DFT results

At the r2SCAN+rVV10 level, the reaction Ge-H* + Si3H8 → Ge-SiH(SiH3)2* + H2 on H-terminated Si0.5Ge0.5(100)-(2×1) (one H per dimer atom) (1.22 nm² cell) (remark: one random arrangement of the alloy) shows a H-H separation at the saddle point (bond formed in the reaction) of 0.80 angstrom, a d_TS(Si–Ge) of the bond formed in the reaction of 3.76 angstrom, a d_TS(Ge–H) of the bond cleaved in the reaction of 2.35 angstrom, a d_TS(Si–H) of the bond cleaved in the reaction of 2.09 angstrom, a lower bound on the imaginary frequency of the transition state of 274 cm⁻¹ and a zero-point correction to the activation energy measured from the separated reactants of 0.00 eV.
According to r2SCAN+rVV10, the reaction O-H* + AsH3 → O-AsH2* + H2 (with that O pulled off the surface in the product's settled form, so that the unit has no bond to the surface) on amorphous Al2O3 surface bearing 7.2 OH groups per nm² (1.11 nm² cell) (remark: one patch of a glass that a learned potential made; the slab has a lower form) has a H-H separation at the saddle point (bond formed in the reaction) of 1.12 angstrom, a d_TS(As–O) of the bond formed in the reaction of 1.96 angstrom, a d_TS(O–H) of the bond cleaved in the reaction of 1.13 angstrom, a d_TS(As–H) of the bond cleaved in the reaction of 1.96 angstrom and a lower bound on the imaginary frequency of the transition state of 610 cm⁻¹.